Calculated properties

Mn3Ge in P63/mmc, at 8 GPa by DFT-PBEsol => atomic volume 11 A^3/atom